DFT results

gaseous NHtBu, name: tert-butylaminyl radical | ωB97X-D3(BJ) | C-H bond length 1.102 Å | shortest C-C bond length 1.532 Å | longest C-C bond length 1.540 Å | C-N bond length 1.456 Å | N-H bond length 1.028 Å
Si-Si bond cleavage in Si(SiH3)2(OH)-SiH3 (a cluster model of silicon) by F⁻ in aqueous solution, 3 further explicit waters, etchant at 1 mol/L, an alternative to the lowest path found, associative path | ωB97M-V/SMD//B3LYP-D4 (remark: this method missed its lab check; rough, as a constrained structure stands in for a saddle) | Gibbs energy barrier at 25 °C (largest rise from the reactants or any minimum reached first) 75.3 kJ/mol
wurtzite AlN co-doped with Ca (8.33% of cation sites) and Sn (8.33% of cation sites), stress-free, one quasi-random Al40Ca4Sn4N48 cell | HSE06 (remark: this method missed its lab check) | calculated band gap (counting any defect levels) 3.36 eV
Te-doped GaAs (F-43m, 3.4×10²⁰ cm⁻³, 1.56% of As sites substituted), periodic array of neutral dopants, at the undoped r2SCAN lattice, no spin-orbit coupling | r2SCAN (remark: not checked against measurements; the sampled k-points may miss some valleys) | Fermi level above the conduction band edge 0.611 eV
LiAl3 (#221), lithium-on-aluminum antisite defect (Li_Al) | r²SCAN + dilute-defect thermodynamics (remark: not checked against measurements) | effective (Arrhenius) formation energy at 300 °C (stoichiometric crystal) 0.28 eV | effective (Arrhenius) formation energy at 300 °C (0.2 at.% excess Al) 0.38 eV | effective (Arrhenius) formation energy at 300 °C (0.2 at.% excess Li) 0.17 eV
the reaction Al(CH3CH(CH2)CH3)(Cp)* → Al(Cp)* + CH3CH(CH2)CH3* on Al/Sc-terminated Al3Sc(111) | RPBE//rev-vdW-DF2 (remark: this method puts whole depositions too far uphill) | reaction energy (each species adsorbed separately) -0.31 eV
Langmuir–Hinshelwood step acac(ad) + O(ad) → CH3C(O)CC(CH3)O(ad) + OH(ad) on Ir(211), acac: acetylacetonate | harmonic transition-state theory on RPBE//rev-vdW-DF2 (remark: a much lower path may exist) | log10 of the forward rate constant in s⁻¹ (200 °C, per site at unit coverages) -10.5 | log10 of the forward rate constant in s⁻¹ (300 °C, per site at unit coverages) -6.5 | log10 of the forward rate constant in s⁻¹ (400 °C, per site at unit coverages) -3.6 | log10 of the backward rate constant in s⁻¹ (300 °C, per site at unit coverages) -8.4
the reaction WCp2* + O* → W(Cp)* + cyclo[CH(O)CHCHCHCH]* on W(110) | optB88-vdW//rev-vdW-DF2 (remark: the same calculation in rev-vdW-DF2 missed its lab check; the saddle is only one stage's, and another may be higher; DFT didn't follow the whole path) | activation barrier from the separately adsorbed reactants 2.20 eV
amorphous In-Ga-Zn oxide (In:Ga:Zn = 1:3:2), Ga atom (neighbours O at 1.88, 1.88, 1.95 and 2.02 Å; H at 1.71 Å; nearest metal In at 3.01 Å; 1.71 Å from the defect) at an O vacancy holding one H (charge +1; as H on metal; the missing O was bonded to 1 In and 2 Ga; nearest metals Ga at 1.8 Å, In at 2.1 Å, Ga at 2.8 Å, Ga at 3.2 Å and Ga at 3.2 Å) | r2SCAN (remark: not checked against measurements; a learned potential made the glass; without the cell's charged background, about 0.2 eV higher per unit of positive charge; with the core hole its sign may differ) | initial-state Ga 1s binding-energy shift (relative to its element's mean in the defect-free film) 0.22 eV | initial-state Ga 1s binding-energy shift (relative to the same atom without the defect) 0.20 eV
TiCp(NH)Cl2 adsorbed on N/Ti-terminated TiN(100) | rev-vdW-DF2 (remark: some starts fell apart, so it may be short-lived) | shortest bond from adsorbate Ti to surface Ti 3.36 Å | shortest bond from adsorbate Cl to surface Ti 2.63 Å | shortest bond from adsorbate N to surface Ti 2.15 Å | longest Ti-C bond length within the adsorbate 2.39 Å | C-C bond length within the adsorbate 1.42 Å | longest Ti-Cl bond length within the adsorbate 2.38 Å
amorphous SiO2 surface with an OH density of 4.1 nm⁻², reaction O-[C5H13O2Si]* + HfCp(NMe2)3 → O-Hf(C5H5)(NMe2)2* + [C5H13O2Si]NMe2 (HfCp(NMe2)3 = (cyclopentadienyl)tris(dimethylamido)hafnium) at a full inhibitor layer of trimethoxy(propyl)silane (bound by Si(nPr)(OMe)3 + H* → SiC5H13O2* + CH4O; 2.8 per nm²), less one molecule per cell,, 1.45 nm² cell | optB88-vdW//r²SCAN+rVV10 (remark: not checked against measurements; an unconfirmed saddle; one patch of a glass that a learned potential made; the slab has a lower form) | transition-state energy (relative to the separated reactants) 1.32 eV | activation barrier (from the adsorbed state) 2.61 eV
Ge (Fd-3m) with Sb on 1.85% of the Ge sites (8.1×10²⁰ cm⁻³), periodic array of neutral dopants, at the undoped r2SCAN lattice, site symmetry -43m | r2SCAN (remark: not checked against measurements) | mean nearest-neighbor distance of Sb 2.624 Å | displacement of Sb from the lattice site 0.00 Å | mean nearest-neighbor distance of the replaced atom in the undoped host 2.458 Å
the aqueous cleavage of the Si-N bond of Si(OH)3-NHSiH3 (a cluster model of silicon nitride) by OH⁻ with N(CH3)4⁺, 3 further explicit waters, etchant at 1 mol/L, its parts already together, associative path | r²SCAN-D4/SMD//B3LYP-D4 (remark: this method missed its lab check) | Gibbs energy of the reactant complex relative to the separated reactants (25 °C) -25.3 kJ/mol | Gibbs energy of the first transition state relative to the separated reactants (Si-O forms, 25 °C) 30.2 kJ/mol | Gibbs energy of the first intermediate relative to the separated reactants (adduct, 25 °C) 4.0 kJ/mol | Gibbs energy of the second transition state relative to the separated reactants (H transfer, 25 °C) 29.7 kJ/mol | Gibbs energy of the second intermediate relative to the separated reactants (adduct, 25 °C) 25.8 kJ/mol | Gibbs energy of the product complex relative to the separated reactants (25 °C) -49.1 kJ/mol
an isolated pair of neutral Ca and Xe atoms, lowest electronic state found, relative to the separate atoms | scalar-relativistic Hartree-Fock (remark: not checked against measurements) | interaction energy (1.2 Å apart) 101.9 eV | interaction energy (1.3 Å apart) 74.46 eV | interaction energy (1.4 Å apart) 55.14 eV | interaction energy (1.5 Å apart) 41.30 eV | interaction energy (1.6 Å apart) 30.63 eV | interaction energy (1.8 Å apart) 17.08 eV
rutile-type TiO2 with 1 Al and 1 Ta substituted on the Ti sublattice per 8-formula-unit cell, lowest arrangement found, (001) film at +2% biaxial strain, space group Cm | LDA (remark: not checked against measurements) | strain energy relative to the stress-free cell 28.1 meV per formula unit | mean in-plane stress (positive if tensile) 7.0 GPa
gaseous AlH2(OSiMe3)⁺, doublet, cation of: dihydrido(trimethylsiloxo)aluminium | ωB97X-D3(BJ) | Hirshfeld charge on the Al atom 0.66 e | Hirshfeld charge on each lone H on the central Al -0.13 e | Hirshfeld charge on the trimethylsiloxo ligand 0.60 e | Hirshfeld spin population on the Al atom 0.00 | Hirshfeld spin population on each lone H on the central Al 0 | Hirshfeld spin population on the trimethylsiloxo ligand 0.99
Ni5Ge3 (#15), r2SCAN structure, axes c < b < a | HSE06 | mean Fermi velocity 5.04 ×10⁵ m/s
gaseous GeH3Cl, name: chlorogermane | binary-encounter-Bethe (BEB) theory on Hartree-Fock orbitals with an ωB97M-V threshold (remark: not checked against measurements) | electron energy at the peak of the ionization cross section 64 eV
CH3N(CH2)CHCHN(CH2)CH3 adsorbed on Ni-terminated δ-Ni2Si(100) (axes b < a < c) | RPBE//rev-vdW-DF2 (remark: the same calculation in rev-vdW-DF2 missed its lab check) | formation energy (against CH4(g), NH3(g) and H2(g)) 8.09 eV
Zr(NEtMe)4 adsorbed on β-Si3N4(0001) with 6.0 NH2 and 6.0 NH per nm², coverage 0.67 per nm², intact | r²SCAN+rVV10 | shortest hydrogen bond (N-H···N, from the surface's H to the acceptor) 2.31 Å | largest change in Zr-N bond length on adsorption 0.025 Å
bare m-WO3(001) with adsorbed HF, coverage 0.92 per nm², intact | ωB97M-V//r²SCAN+rVV10 (remark: not checked against measurements) | adsorption energy (negative if bound) -0.73 eV
amorphous InGaZnO_x (In/Ga/Zn molar ratio 4/1/1), Zn atom (neighbours O at 1.91, 1.94, 2.05 and 2.08 Å; H at 1.99 Å; nearest metal In at 2.99 Å; 1.99 Å from the defect) at interstitial H (charge 0; as H on metal; nearest metals Zn at 2.0 Å, In at 2.2 Å, Zn at 2.6 Å, In at 2.8 Å and In at 3.1 Å) | LAK on r²SCAN geometries (remark: a learned potential made the glass; the structure isn't a minimum in HSE06; the isotropic part lacks core polarization; this form is never the stable one in HSE06) | isotropic ⁶⁷Zn hyperfine coupling -43.9 MHz | principal ⁶⁷Zn hyperfine value (smallest in size) -38.5 MHz | principal ⁶⁷Zn hyperfine value (middle in size) -41.1 MHz | principal ⁶⁷Zn hyperfine value (largest in size) -52.1 MHz
ruthenium (0001) surface with a quarter monolayer of oxygen adsorbed at hcp sites in a (2×2) pattern, reaction Ti(NMe2)4 → Ti(NMe2)3* + NMe2* (dissociative adsorption), 1.01 nm² cell | r²SCAN+rVV10 (remark: not checked against measurements) | reaction energy (from the separated reactants to the product, at the best site found) -3.49 eV
monoclinic ZrO2 (P21/c), Hg on Zr's site, net spin 0 μB at charge 0 and 1 μB at charge -1, in a metastable form at charge 0 | HSE06 (remark: one charge is never the lowest (negative U)) | transition level above valence band (0/-1) 0.93 eV | transition level below conduction band (0/-1) 4.36 eV
AlH2(dmap) adsorbed on Al/Ni-terminated NiAl(110), dmap: 1-dimethylamino-2-propoxide | r²SCAN+rVV10//rev-vdW-DF2 (remark: the same calculation in rev-vdW-DF2 missed its lab check) | adsorption energy (negative if bound) -2.51 eV | formation energy (against Al(s), CH4(g), H2O(g), NH3(g) and H2(g)) 1.78 eV
(Zn, Si) co-doped layered hexagonal AlN with 16.7% Zn and 16.7% Si on the cation sites, layers held flat, stress-free, one quasi-random Al32Zn8Si8N48 cell | LDA (remark: not checked against measurements) | lattice constant a 3.264 Å | lattice constant c 4.174 Å
gaseous tetrakis(dimethylamido)titanium (Ti(NMe2)4), C atom (bonded to 3 H and N; one of 8 alike), isolated molecule | HSE06 ΔSCF on r²SCAN+rVV10 geometries | core-level C 1s binding energy (from the vacuum level, calibrated to one measured line) 290.80 eV | core-level C 1s binding-energy shift (relative to C bonded to 4 H in gaseous CH4) -0.04 eV
CF4 adsorption on OH- and H-covered Si(100)-2×1, one OH and one H per dimer, all OH on the same side of the row, coverage 0.85 per nm², intact | r²SCAN+rVV10 | deformation energy of the surface 0.02 eV | deformation energy of the adsorbate 0.00 eV | interaction energy of the deformed adsorbate and surface -0.25 eV | nonlocal dispersion term of the adsorption energy -0.16 eV | zero-point energy change on adsorption 0.02 eV | highest harmonic wavenumber of the adsorbate 1247 cm-1
amorphous InGaZnO_x (In/Ga/Zn molar ratio 5/1/3), O atom (bonded to 4 In; 2.87 Å from the defect) at interstitial H (charge -1; as H on metal; nearest metals Zn at 1.6 Å, Zn at 1.7 Å, Zn at 2.9 Å, In at 2.9 Å and Ga at 3.0 Å) | HSE06 on r²SCAN geometries (remark: such values missed their lab check; a learned potential made the glass; usually not the lowest form at this charge; the sign means little, as η is near 1) | quadrupole coupling C_Q of ¹⁷O -1.46 MHz
tungstenite (WS2) (#194), hydrogen–hydrogen defect pair (H_i–H_i), 2H polytype, at the measured lattice, charge 0, C2h symmetry, local vibrational mode: the highest of 5, mainly a stretch of H-H | r2SCAN | isotope shift of the harmonic wavenumber (D in place of H at both of the defect's H) -1213.4 cm-1 | harmonic H/D wavenumber ratio (D in place of H at both of the defect's H) 1.414
4H-SiC (#186), phosphorus–carbon defect pair (P_Si–C_i), 4H polytype, charge +1, spin 1, on the hexagonal site of Si, about Cs symmetry, nucleus: Si with 4 C at 1.79 to 1.88 Å, 1.79 Å from the atom with the most spin, mean of 2 alike | HSE06 (remark: the isotropic part lacks core polarization) | principal ²⁹Si hyperfine value (smallest in size) -26.9 MHz | principal ²⁹Si hyperfine value (middle in size) -27.4 MHz | principal ²⁹Si hyperfine value (largest in size) -40.2 MHz
AlAs (#216), 90° Shockley partial dislocation, Burgers vector 1/6⟨112⟩, line along ⟨110⟩, glide plane (111), core structure: glide set, with the double-period reconstruction, dipole array with cores 20 Å apart | r2SCAN (remark: not checked against measurements) | smallest bond angle (at the Al core) 92 degrees | largest bond angle (at the Al core) 136 degrees | lowest change in an atom's Voronoi volume from the bulk (at the Al core) -5.0 % | highest change in an atom's Voronoi volume from the bulk (at the Al core) 8.1 %